DFT results

Compound	System	Theory	Remark	Result
CdTe:Br (F-43m, N_Br = 4.5×10²⁰ cm⁻³, 3.12% of Te sites)	ordered neutral dopants, lattice constants fixed at pristine r2SCAN+rVV10 values	r²SCAN	not checked against measurements; rough, as the carriers share unlike valleys	average relative change in lattice parameter for an unconstrained cell 0.166 %; ratio of linear lattice strain to dopant concentration, ε/N 3.68 Å^3; calculated lattice-strain component of ΔEg upon doping -0.016 eV
Zn₂SnO₄ (P₄₁₂₂) with Ti replacing 12.5% of the Zn atoms, i.e. 3.1×10²¹ Ti atoms per cm³	periodic array of neutral dopants, site beside 6 O, at the undoped r2SCAN lattice	r²SCAN	not checked against measurements	average relative change in lattice parameter for an unconstrained cell 0.652 %; stress-free strain along c 0.415 %; strain ⊥ c expected on cell optimisation 0.771 %; ratio of linear lattice strain to dopant concentration, ε/N 2.11 Å^3; calculated lattice-strain component of ΔEg upon doping -0.074 eV
2H-MoTe2 (P63/mmc) with O on 1% of the Te sites (2.6×10²⁰ cm⁻³)	bulk layered crystal, periodic array of neutral dopants, at the undoped r2SCAN+rVV10 lattice	r2SCAN+rVV10	not checked against measurements	average relative change in lattice parameter for an unconstrained cell -0.108 %; stress-free strain along c 0.184 %; strain ⊥ c expected on cell optimisation -0.254 %; ratio of linear lattice strain to dopant concentration, ε/N -4.16 Å^3; calculated lattice-strain component of ΔEg upon doping 0.016 eV
P6_3mc AlN with a substitutional Sn_Al concentration of 6.7×10²⁰ cm⁻³ (1.39% of Al sites)	regularly spaced neutral dopants, constrained to the pristine r2SCAN cell	r²SCAN	not checked against measurements	average relative change in lattice parameter for an unconstrained cell 0.263 %; stress-free strain along c 0.385 %; strain ⊥ c expected on cell optimisation 0.203 %; ratio of linear lattice strain to dopant concentration, ε/N 3.95 Å^3; calculated lattice-strain component of ΔEg upon doping -0.063 eV
V-doped Ge (Fd-3m, 6.8×10²⁰ cm⁻³, 1.56 at.% substitutional V)	regularly spaced neutral dopants, constrained to the pristine r2SCAN cell	r²SCAN	-	average relative change in lattice parameter for an unconstrained cell 0.099 %; ratio of linear lattice strain to dopant concentration, ε/N 1.45 Å^3
cubic SrTiO₃ (Pm-3m) with Ge/(Ge+Ti) = 12.5% (2.1×10²¹ cm⁻³)	regularly spaced neutral dopants, constrained to the pristine r2SCAN cell	r²SCAN	not checked against measurements	average relative change in lattice parameter for an unconstrained cell -0.332 %; ratio of linear lattice strain to dopant concentration, ε/N -1.58 Å^3; calculated lattice-strain component of ΔEg upon doping 0.022 eV
ZnO (P63mc) with Y on 1.39% of the Zn sites (5.9×10²⁰ cm⁻³)	periodic array of neutral dopants, at the undoped r2SCAN lattice	r²SCAN	not checked against measurements	average relative change in lattice parameter for an unconstrained cell 0.247 %; stress-free strain along c 0.124 %; strain ⊥ c expected on cell optimisation 0.308 %; ratio of linear lattice strain to dopant concentration, ε/N 4.19 Å^3; calculated lattice-strain component of ΔEg upon doping -0.009 eV
GaN (P63mc) with Ca on 2.78% of the Ga sites (1.2×10²¹ cm⁻³)	periodic array of neutral dopants, at the undoped r2SCAN lattice	r²SCAN	not checked against measurements	average relative change in lattice parameter for an unconstrained cell 0.441 %; stress-free strain along c 0.357 %; strain ⊥ c expected on cell optimisation 0.482 %; ratio of linear lattice strain to dopant concentration, ε/N 3.61 Å^3; calculated lattice-strain component of ΔEg upon doping -0.085 eV
anatase TiO₂ (I41/amd) doped with Zr on 6.25% of the Ti sites (1.8×10²¹ cm⁻³)	regularly spaced neutral dopants, constrained to the pristine r2SCAN cell	r²SCAN	not checked against measurements	average relative change in lattice parameter for an unconstrained cell 0.542 %; stress-free strain along c 0.917 %; strain ⊥ c expected on cell optimisation 0.355 %; ratio of linear lattice strain to dopant concentration, ε/N 2.96 Å^3; calculated lattice-strain component of ΔEg upon doping 0.002 eV
AlAs:Ge (F-43m, N_Ge = 3.4×10²⁰ cm⁻³, 1.56% of As sites)	regularly spaced neutral dopants, constrained to the pristine r2SCAN cell	r²SCAN	not checked against measurements	average relative change in lattice parameter for an unconstrained cell 0.034 %; ratio of linear lattice strain to dopant concentration, ε/N 1.01 Å^3; calculated lattice-strain component of ΔEg upon doping 0.002 eV
InGaZnO4 (R3m) with Ta on 4% of the Ga sites (4.9×10²⁰ cm⁻³)	crystal with Ga and Zn in separate layers, periodic array of neutral dopants, at the undoped r2SCAN lattice	r²SCAN	not checked against measurements	average relative change in lattice parameter for an unconstrained cell 0.282 %; stress-free strain along c 0.161 %; strain ⊥ c expected on cell optimisation 0.342 %; ratio of linear lattice strain to dopant concentration, ε/N 5.75 Å^3; calculated lattice-strain component of ΔEg upon doping -0.030 eV
cubic BN (F-43m) with Se/(Se+N) = 1.56% (1.3×10²¹ cm⁻³)	regularly spaced neutral dopants, constrained to the pristine r2SCAN cell	r²SCAN	not checked against measurements	average relative change in lattice parameter for an unconstrained cell 0.605 %; ratio of linear lattice strain to dopant concentration, ε/N 4.55 Å^3; calculated lattice-strain component of ΔEg upon doping -0.024 eV
2H-phase WSe₂ (P63/mmc) with 2% Re-for-W substitution (dopant concentration 3.2×10²⁰ cm⁻³)	bulk layered crystal, periodic array of neutral dopants, at the undoped r2SCAN+rVV10 lattice, site symmetry mm2	r2SCAN+rVV10	not checked against measurements; another form is close in energy, and other methods may prefer it	average relative change in lattice parameter for an unconstrained cell -0.001 %; stress-free strain along c -0.019 %; strain ⊥ c expected on cell optimisation 0.008 %; ratio of linear lattice strain to dopant concentration, ε/N -0.04 Å^3; calculated lattice-strain component of ΔEg upon doping -0.001 eV
hydrogen-doped α-Ga₂O₃ (R-3c), 2.08% O-site substitution, 1.3×10²¹ cm⁻³	regularly spaced neutral dopants, constrained to the pristine r2SCAN cell	r²SCAN	not checked against measurements	average relative change in lattice parameter for an unconstrained cell 0.265 %; stress-free strain along c 0.228 %; strain ⊥ c expected on cell optimisation 0.284 %; ratio of linear lattice strain to dopant concentration, ε/N 2.05 Å^3; calculated lattice-strain component of ΔEg upon doping -0.090 eV
ZnSe (F-43m) with a substitutional gallium concentration of 1.4×10²¹ cm⁻³ (6.25% of the zinc sublattice)	regularly spaced neutral dopants, constrained to the pristine r2SCAN cell	r²SCAN	not checked against measurements	average relative change in lattice parameter for an unconstrained cell 0.492 %; ratio of linear lattice strain to dopant concentration, ε/N 3.58 Å^3; calculated lattice-strain component of ΔEg upon doping -0.063 eV
2H-phase WSe₂ (P63/mmc) with 2.08% C-for-Se substitution (dopant concentration 6.7×10²⁰ cm⁻³)	undoped r2SCAN+rVV10 cell shape and volume, layered bulk with periodically placed neutral dopants	r2SCAN+rVV10	not checked against measurements	average relative change in lattice parameter for an unconstrained cell -0.099 %; stress-free strain along c -0.136 %; strain ⊥ c expected on cell optimisation -0.081 %; ratio of linear lattice strain to dopant concentration, ε/N -1.48 Å^3; calculated lattice-strain component of ΔEg upon doping -0.006 eV
P6_3mc AlN with a substitutional Se_N concentration of 6.7×10²⁰ cm⁻³ (1.39% of N sites)	periodic array of neutral dopants, at the undoped r2SCAN lattice, site symmetry m	r²SCAN	not checked against measurements	average relative change in lattice parameter for an unconstrained cell 0.404 %; stress-free strain along c 0.513 %; strain ⊥ c expected on cell optimisation 0.349 %; ratio of linear lattice strain to dopant concentration, ε/N 6.05 Å^3; calculated lattice-strain component of ΔEg upon doping -0.102 eV
GaN (P63mc) with Sb on 1.39% of the N sites (6.1×10²⁰ cm⁻³)	periodic array of neutral dopants, at the undoped r2SCAN lattice	r²SCAN	not checked against measurements	average relative change in lattice parameter for an unconstrained cell 0.491 %; stress-free strain along c 0.531 %; strain ⊥ c expected on cell optimisation 0.471 %; ratio of linear lattice strain to dopant concentration, ε/N 8.05 Å^3; calculated lattice-strain component of ΔEg upon doping -0.101 eV
SiGe:N (F-43m, N_N = 2.2×10²⁰ cm⁻³, 0.926% of Ge sites)	ordered alloy host, periodically repeated neutral impurities of 3m point symmetry, r2SCAN lattice of the dopant-free host	r²SCAN	not checked against measurements	average relative change in lattice parameter for an unconstrained cell -0.148 %; ratio of linear lattice strain to dopant concentration, ε/N -6.82 Å^3; calculated lattice-strain component of ΔEg upon doping -0.007 eV
P6_3mc GaN with a substitutional Bi_N concentration of 6.1×10²⁰ cm⁻³ (1.39% of N sites)	regularly spaced neutral dopants, constrained to the pristine r2SCAN cell	r²SCAN	not checked against measurements	average relative change in lattice parameter for an unconstrained cell 0.532 %; stress-free strain along c 0.569 %; strain ⊥ c expected on cell optimisation 0.514 %; ratio of linear lattice strain to dopant concentration, ε/N 8.72 Å^3; calculated lattice-strain component of ΔEg upon doping -0.109 eV
Mn-doped Si (Fd-3m, 3.9×10²⁰ cm⁻³, 0.781 at.% substitutional Mn)	regularly spaced neutral dopants, constrained to the pristine r2SCAN cell	r²SCAN	-	average relative change in lattice parameter for an unconstrained cell 0.044 %; ratio of linear lattice strain to dopant concentration, ε/N 1.15 Å^3